DFT results

Ta2Hf2O9 (space group Ima2, no. 46) by r2SCAN -> volume per atom 10.4 Å³/atom
Bi4Ti3O12 (space group Cc) by HSE06 with spin-orbit coupling where it matters, over all directions -> me* 1.14 m₀
Ga2O3 (space group Cmc2_1, no. 36) by HSE06 -> calculated min. direct gap 4.32 eV, density 4.28 g/cm^3, decomposition energy ΔEd (compound minus competing phases) 57 meV per atom; vs expt.: Ga2O3 (corundum, R-3c): density = 6.44 g/cm³ (calculated from unit cell); Ga2O3 (β, monoclinic, C2/m): smallest direct gap = 4.76 eV
sulvanite NbCu3Te4 by r2SCAN -> ΔHf -0.36 eV per atom
NbGa3 (space group I4/mmm), (112) surface by the study of adsorption in HSE06+D4 (starting from r²SCAN+rVV10's structures) -> ΔE_ads of H (HSE06-D4) -0.41 eV
Y2ZnSe4 (space group Fd-3m), (111) surface by r²SCAN+rVV10 -> E_surf 0.73 J m-2
TaMg2N3 (space group P2_1/c, no. 14) by PBEsol -> bulk modulus B0 180 GPa
SrPoO3(001) surface (space group Pna2_1, no. 33) by r2SCAN (remark: may be polar) -> E_surf 0.59 J m-2
Mo2WTe6 (space group Cmcm, no. 63) by optB86b-vdW -> ΔHf -0.19 eV per atom
K8HC15O(OH)7 (space group P-1, no. 2) by r²SCAN+rVV10 -> density 2.19 g/cm^3, cohesive energy of the solid 5.08 eV per atom, total DOS at the Fermi energy 0.004 per eV per atom
Ag7Te4 (space group P1, no. 1) by r²SCAN+rVV10 -> density 8.21 g/cm^3, decomposition energy ΔEd (compound minus competing phases) 21 meV per atom, cohesive energy of the solid 2.98 eV per atom, total DOS at the Fermi energy 0.39 per eV per atom
V2Al7Be2CsO18 (space group R-3m, no. 166) by r2SCAN -> net spin moment 0.00 μB per atom
Co17Y2 (space group P6_3/mmc, no. 194), H_i by r2SCAN -> binding energy Eb of one inserted H atom 0.23 eV, partial atomic volume of a single added H atom 1.5 Å3
LaBaF5 (space group P6_3/mmc, no. 194) by r²SCAN+U -> G 25 GPa, modulus of elasticity 69 GPa
V3Al8MgO16 (space group P1, no. 1), neutral Vac_V, μ_V at the V-rich limit by r²SCAN+U -> ΔEf 0.63 eV
In8Cd8Ag5Li3S24 (space group P2, no. 3) by r2SCAN -> volume per atom 24.5 Å³/atom
Ba3Sr(O2)4 (space group C2/m), (001) surface by r²SCAN+rVV10 (remark: the crystal distorts in a learned potential) -> depth of the conduction band minimum below the vacuum level in semilocal DFT 1.99 eV, semi-local DFT ionization potential (IP) 4.75 eV
Nb4SrNa3O12 (space group P4_2mc, no. 105) by r2SCAN -> volume per atom 12.2 Å³/atom
InCs3O3(001) surface (space group Cmce, no. 64) by r2SCAN (remark: on (001), next to Cs and O) -> energy of dissociatively adsorbed H2 with adjacent fragments, using the r²SCAN functional -0.31 eV
Zn3I2O9 (space group R3, no. 146) by r2SCAN -> net spin moment 0.00 μB per atom
Mo6ThSe6S2 (space group R-3, no. 148), neutral V_Se, μ_Se at the Se-rich limit by r²SCAN+rVV10 -> ΔEf 3.80 eV
MnAs2 (space group Pa-3) by r2SCAN -> volume per atom 18.6 Å³/atom
InSe (space group P3m1, no. 156) by r²SCAN+rVV10 -> G 11 GPa, modulus of elasticity 28 GPa
AlGaAu (space group F-43m, no. 216) by r2SCAN -> ΔHf -0.35 eV per atom
Pd2La4I3 (space group P-3m1, no. 164) by r²SCAN+rVV10 -> density 6.21 g/cm^3, decomposition energy ΔEd (compound minus competing phases) 29 meV per atom, cohesive energy of the solid 4.53 eV per atom, total DOS at the Fermi energy 0.83 per eV per atom
Mn8Sb16O33 (space group P1, no. 1) by r²SCAN+U -> net spin moment 0.00 μB per atom
IrSnMg2SbO8(100) surface (space group C2, no. 5), slab: large by the study of adsorption in HSE06+D4 (starting from r²SCAN's structures) (remark: at this coverage) -> E_ads of OH (HSE06+D4) 1.21 eV
Mg2Rb6O5(001) surface (space group P4_2/mnm, no. 136) by r2SCAN -> semi-local DFT ionization potential (IP) 1.86 eV, depth of the conduction band minimum below the vacuum level in semilocal DFT -0.15 eV
Sn5As6 (space group R3m, no. 160), without spin polarization by r2SCAN -> calculated band-gap energy 0.00 eV
CuLiNaRbTe2 (space group P3m1, no. 156) by HSE06+D3 -> calculated min. direct gap 2.21 eV, calculated Eg (with SOC) 2.00 eV, density 4.83 g/cm^3, decomposition energy ΔEd (compound minus competing phases) 20 meV per atom
Zn6As3Br2Cl (space group Pbam) by r²SCAN+rVV10 -> density 4.79 g/cm^3, decomposition energy ΔEd (compound minus competing phases) 11 meV per atom, cohesive energy of the solid 2.51 eV per atom
MgCsAs (space group P4/nmm, no. 129) by HSE06+D3 -> calculated min. direct gap 1.83 eV, calculated Eg (with SOC) 1.63 eV, density 4.51 g/cm^3, decomposition energy ΔEd (compound minus competing phases) -177 meV per atom